Computed values

Within DFT-PBEsol, magnesium at the thallium position (MgTl) in TlSnBr3 (R3c) (1 in 6) is found to have a mean distance from the doped site to its 6 nearest neighbours of 2.712 Å and a change in volume per atom of -2.747 %.
Within DFT-r2SCAN, lead at the copper position (PbCu) in Ba2Cu2SSe2 (C2/m) (1 in 8) is found to have a mean distance from the doped site to its 6 nearest neighbours of 3.001 Å and a change in volume per atom of 5.604 %.
Titanium at the rhodium position (TiRh) in Rb3RhF6 (P-1) (1 in 4) was studied in DFT-HSE06, where its mean distance from the doped site to its 6 nearest neighbours equals 1.872 Å and its change in volume per atom equals 0.591 %.
Ga substituting for Pb (site 2 of 7) in Pb7S3Se3Te (P1) (1 in 14) was studied in DFT-r2SCAN (remark: doubtful: the cells may differ in a second way, such as a distortion that only some of them made, so their differences needn't come from the stated change), where its mean distance from the doped site to its 6 nearest neighbours equals 2.958 Å.
Molybdenum at the palladium position (MoPd) (site 1 of 2) in PtPd4Se8 (R-3m) (25% Mo) was studied in DFT-r2SCAN (remark: doubtful: the cells may differ in a second way, such as a distortion that only some of them made, so their differences needn't come from the stated change), where its mean distance from the doped site to its 6 nearest neighbours equals 2.569 Å.
Antimony at the tin position (SbSn) in PbSn2HgTe4 (Pmmm) (1 in 8) was studied in DFT-r2SCAN (remark: doubtful: the cells may differ in a second way, such as a distortion that only some of them made, so their differences needn't come from the stated change), where its mean distance from the doped site to its 6 nearest neighbours equals 3.165 Å.
Within DFT-PBEsol, Pb substituting for Li (6-fold site) in Li4NCl (C2/m) (under -1.5% of biaxial strain in the (10-10) plane (on the ordered crystal's own axes), 1 in 16) is found to have a mean distance from the doped site to its 6 nearest neighbours of 2.706 Å and a change in volume per atom of 31.61 %.
Beryllium at the tin position (BeSn) in 4H-tin disulfide (1 in 8) was studied in r2SCAN+D3(BJ), where its mean distance from the doped site to its 6 nearest neighbours equals 2.520 Å and its change in volume per atom equals 0.436 %.
Within DFT-r2SCAN, bismuth at the niobium position (BiNb) (site 2 of 2) in Hf3Zr2Nb2N7 (R3m) (25% Bi) is found to have a mean distance from the doped site to its 6 nearest neighbours of 3.048 Å and a change in volume per atom of 5.995 %.
Lead at the tin position (PbSn) in strontium orthostannate (Sr2SnO4) (Cmce) (1 in 4) was studied in DFT-HSE06 (remark: doubtful: the cells may differ in a second way, such as a distortion that only some of them made, so their differences needn't come from the stated change), where its mean distance from the doped site to its 6 nearest neighbours equals 2.139 Å.
Manganese at the antimony position (MnSb) in Y6Sb2As3Te (P-1) (1 in 6) was studied in DFT-PBEsol (remark: doubtful: the result may have an error that comes from the set-up or the analysis), where its mean distance from the doped site to its 6 nearest neighbours equals 2.961 Å.
La substituting for Ta (site 1 of 2) in BiTaO4 (P-1) (1 in 4) was studied in DFT-r2SCAN, where its mean distance from the doped site to its 6 nearest neighbours equals 2.446 Å and its change in volume per atom equals 2.143 %.
Arsenic at the magnesium position (AsMg) in pyrite-type magnesium peroxide (1 in 16) was studied in DFT-r2SCAN (remark: doubtful: the cell's symmetry or starting geometry may have kept it from a lower structure), where its mean distance from the doped site to its 6 nearest neighbours equals 2.151 Å.
Magnesium at the bismuth position (MgBi) in Fr2AgBiCl6 (Fm-3m) (1 in 4) was studied in DFT-r2SCAN (remark: doubtful: a reported test of magnetic order or of stability may not show what is said of it), where its mean distance from the doped site to its 6 nearest neighbours equals 2.561 Å.
Within DFT-r2SCAN, fluorine at the carbon position (FC) (site 2 of 2) in Ta4AlC3 (P6_3/mmc) (16.7% F) is found to have a mean distance from the doped site to its 6 nearest neighbours of 2.665 Å and a change in volume per atom of 8.182 %.
Germanium at the silver position (GeAg) (site 2 of 2) in Ag3PSe4 (Pmn2_1) (1 in 12) was studied in DFT-r2SCAN, where its mean distance from the doped site to its 6 nearest neighbours equals 2.923 Å and its change in volume per atom equals 0.795 %.
Within DFT-r2SCAN, gallium at the tin position (GaSn) (site 2 of 2) in MgSn4Se5 (C2/m) (1 in 12) (remark: doubtful: a reported test of magnetic order or of stability may not show what is said of it) is found to have a mean distance from the doped site to its 6 nearest neighbours of 3.047 Å.
Within DFT-r2SCAN, arsenic at the bismuth position (AsBi) (site 3 of 4) in MgBi4O8 (P1) (1 in 8) is found to have a mean distance from the doped site to its 6 nearest neighbours of 2.211 Å and a change in volume per atom of 3.066 %.
K substituting for Ta in Zn3Ta2O8 (C2/c) (1 in 4) was studied in DFT-PBEsol, where its mean distance from the doped site to its 6 nearest neighbours equals 2.681 Å and its change in volume per atom equals 3.349 %.
Within DFT-r2SCAN, magnesium at the thallium position (MgTl) (site 1 of 2) in RbScTl2I6 (R3) (1 in 6) is found to have a mean distance from the doped site to its 6 nearest neighbours of 3.025 Å and a change in volume per atom of -5.466 %.
Selenium at the iridium position (SeIr) in iridium oxide (IrO2) (P4_2/mnm) (25% Se) was studied in DFT-r2SCAN (remark: doubtful), where its mean distance from the doped site to its 6 nearest neighbours equals 2.015 Å and its change in volume per atom equals 1.893 %.
Within DFT-r2SCAN, aluminum at the molybdenum position (AlMo) (site 1 of 2) in delta3-molybdenum mononitride (1 in 16) (remark: doubtful: a reported test of magnetic order or of stability may not show what is said of it) is found to have a mean distance from the doped site to its 6 nearest neighbours of 2.072 Å.
Lead at the iron position (PbFe) in iron(III) fluoride (FeF3) (I4_1/amd) (1 in 8) was studied in DFT-r2SCAN (remark: doubtful: two programs disagree under PBEsol), where its mean distance from the doped site to its 6 nearest neighbours equals 2.223 Å and its change in volume per atom equals 5.709 %.
Ag substituting for Au (next to 2 In and 4 Sn) in Au4InSn5 (C2/m) (1 in 20) was studied in DFT-PBEsol (remark: doubtful: the result may have an error that comes from the set-up or the analysis), where its mean distance from the doped site to its 6 nearest neighbours equals 2.831 Å.